formula; system; theory; remark; result
clean GaN(101̄0); "surface Ga atom (bonded to 3 N, and to O of the adsorbate; level with the adsorbate-free surface's top heavy atom) beside the adsorbed product of the step MoO2Cl2 → MoO2Cl* + Cl*, coverage 1.01 × 10¹⁴ cm⁻²"; r2SCAN ΔSCF on r2SCAN+rVV10 geometries; "its lab check passed, but had no case like this; the product may have lower forms"; "Ga 2p3/2 BE shift from the substrate signal 0.16 eV; Ga 2p3/2 CLS in the initial-state approximation, relative to the substrate peak -0.02 eV; final-state relaxation term in BE(Ga 2p3/2) − BE(substrate Ga 2p3/2) 0.18 eV"
HfO₂ (polar orthorhombic, No. 29) doped with La on 3.12% of cation sites and F on 1.56% of anion sites; fully relaxed, one Hf₃₁LaO₆₃F SQS, uniform shift-across (SA) switching path through Pbcm, O passing through the cation planes; PBEsol; not checked against measurements; "activation barrier for ferroelectric switching 161.5 meV per formula unit; energy of the switched state referenced to the as-built state, dopants staying on the same sites -0.1 meV per formula unit; half the switched polarization along c 66.5 μC/cm2"
Mo(CO)₆ on Mo(110) with 9.1 preadsorbed O atoms per nm²; A = 1.75 nm²; rev-vdW-DF2; this method missed its lab check on clean surfaces; "adsorption energy ΔE_ads (exothermic negative) -3.37 eV; ΔE_ads relative to the clean surface (positive = weaker adsorption) 1.32 eV"
gaseous TiF2(OH)2⁺; doublet, cation of: difluorodihydroxotitanium; ωB97X-D3(BJ); -; "centre-to-ligand Ti–F distance 1.718 angstrom; shortest Ti–O bond length (central atom to ligand) 1.715 angstrom; longest center-to-ligand Ti–O distance 2.094 angstrom; angle subtended at Ti by two F atoms 114 degrees; θ_min(F–Ti–O) 105 degrees; widest F–Ti–O angle 116 degrees"